intermetallic AgCuPdSn (Pmmm) by SG4 (remark: without LO-TO splitting) → highest Γ-point phonon frequency 189 1/cm
intermetallic AuAg2Bi4 (C2/m) by PET-OMAD-S (machine-learned potential) → E_f 0.01 eV/atom